DFT results

Crystal & System & Functional & Remark & Result \\
\hline
amorphous HfO$_{2}$ with 6.7 OH per 100 Å² of surface & reaction MoO2Cl2 → MoO2Cl* + Cl* at a full inhibitor layer of acetylacetone (enol) (bound by Hacac + OH* → C5H7O2* + H2O; 3.3 per nm²), less one molecule per cell,, at a gas pressure of 10 Pa, in a 1.19 nm² simulation cell & transition-state theory on r2SCAN+rVV10 & not checked against measurements; from a constrained structure, not a true saddle; one patch of a glass that a learned potential made; the top may be a constrained point on the way into the layer; with estimated vibrations & log10 of the forward prefactor in s⁻¹ at 400 °C, with the adsorbed state as the initial state 13.2; log10(k/s⁻¹) from the adsorbed state at 400 °C 2.9 \\
amorphous Al2O3 with 7.2 OH per nm² & reaction O-[C2H6ClSi]* + MoCl5 → O-MoCl4* + [C2H6ClSi]Cl at a full inhibitor layer of dichlorodimethylsilane (bound by SiMe2Cl2 + H* → SiC2H6Cl* + HCl; 3.6 per nm²), less one molecule per cell,, 1.11 nm² cell, gas at 10 Pa & transition-state theory on r2SCAN+rVV10 & not checked against measurements; an unconfirmed saddle; one patch of a glass that a learned potential made; the slab has a lower form; with estimated vibrations & log10 of the forward prefactor in s⁻¹ at 400 °C, with the adsorbed state as the initial state 10.4; log10(k/s⁻¹) from the adsorbed state at 400 °C 0.7 \\
bare Cu(111) & reaction Ru(EtCp)2 → Ru(EtCp)* + EtCp* (Ru(EtCp)2 = bis(ethylcyclopentadienyl)ruthenium) at a full inhibitor layer of butylphosphonic acid (bound by BuPO3H2 → PC4H10O3* + ½ H2; 5.4 per nm²), less one molecule per cell,, 1.48 nm² cell, gas at 10 Pa & transition-state theory on r2SCAN+rVV10 & not checked against measurements; a surface atom is drawn up, over an unknown barrier; from a constrained structure, not a true saddle; the inhibitors move aside, over an unknown barrier; the reference layer relaxed to a lower form; with estimated vibrations & log10 of the forward prefactor in s⁻¹ at 250 °C, with the adsorbed state as the initial state 13.9; log10(k/s⁻¹) from the adsorbed state at 250 °C -25.9 \\
bare W(110) & reaction MoF6 → MoF6* (between the inhibitors) at a full inhibitor layer of acetylacetone (enol) (bound by Hacac → C5H7O2* + ½ H2; 2.7 per nm²), 1.48 nm² cell, gas at 10 Pa & transition-state theory on r2SCAN+rVV10 & not checked against measurements; each molecule is taken to wait as the bound ion; from a constrained structure, not a true saddle; the adsorbed precursor is ionized, so this holds only at about one per cell; the inhibitors move aside, over an unknown barrier; the top may be a constrained point on the way into the layer; with estimated vibrations & log10 of the forward prefactor in s⁻¹ at 400 °C, with the adsorbed state as the initial state 12.2; log10(k/s⁻¹) from the adsorbed state at 400 °C 5.9 \\
β-Si3N4(0001) with 6.0 Si-H and 6.0 NH per nm² & reaction RuO4 → RuO4(H)* (in which the surface's Si-H bond parts, with what it took from the surface in brackets), 1.50 nm² cell, gas at 10 Pa & transition-state theory on r2SCAN+rVV10 & this method missed its lab check on sticking probabilities; an electron probably moves on adsorption; the path was followed in a higher electronic state; with estimated vibrations & log10 of the forward prefactor in s⁻¹ at 250 °C, with the adsorbed state as the initial state 12.4; log10(k/s⁻¹) from the adsorbed state at 250 °C 8.4 \\
amorphous SiO2 with 4.1 OH per nm² & reaction Ru(tmm)(CO)3 → Ru(tmm)(CO)2* + CO (Ru(tmm)(CO)3 = tricarbonyl(trimethylenemethane)ruthenium) at a full inhibitor layer of trimethoxy(propyl)silane (bound by Si(nPr)(OMe)3 + H* → SiC5H13O2* + CH4O; 2.8 per nm²), 1.45 nm² cell, gas at 10 Pa & transition-state theory on r2SCAN+rVV10 & not checked against measurements; a structure isn't fully relaxed; from a constrained structure, not a true saddle; one patch of a glass that a learned potential made; the slab has a lower form; with estimated vibrations & log10 of the forward prefactor in s⁻¹ at 250 °C, with the adsorbed state as the initial state 11.9; log10(k/s⁻¹) from the adsorbed state at 250 °C -50.3 \\
amorphous TiO2 with 4.1 OH per nm² & reaction O-[C4H12NSi]* + Ru(EtCp)2 → O-Ru(EtCp)* + [C4H12NSi]EtCp* (Ru(EtCp)2 = bis(ethylcyclopentadienyl)ruthenium) at a full inhibitor layer of bis(dimethylamino)dimethylsilane (bound by SiMe2(NMe2)2 + H* → SiC4H12N* + C2H7N; 2.0 per nm²), less one molecule per cell,, 1.46 nm² cell, gas at 10 Pa & transition-state theory on r2SCAN+rVV10 & not checked against measurements; an unconfirmed saddle; one patch of a glass that a learned potential made; with estimated vibrations & log10 of the forward prefactor in s⁻¹ at 250 °C, with the adsorbed state as the initial state 12.7; log10(k/s⁻¹) from the adsorbed state at 250 °C -22.4 \\
clean Ru(0001) surface & reaction Ru(dmbd)(CO)3 → C9H9O3Ru* + H* (by C-H scission; Ru(dmbd)(CO)3 = tricarbonyl(2,3-dimethylbutadiene)ruthenium) at a full inhibitor layer of acetic acid (bound by AcOH → C2H3O2* + ½ H2; 7.6 per nm²), at a gas pressure of 10 Pa, in a 1.57 nm² simulation cell & transition-state theory on r2SCAN+rVV10 & not checked against measurements; from a constrained structure, not a true saddle; the inhibitors move aside, over an unknown barrier; with estimated vibrations & log10 of the forward prefactor in s⁻¹ at 250 °C, with the adsorbed state as the initial state 11.7; log10(k/s⁻¹) from the adsorbed state at 250 °C -37.3 \\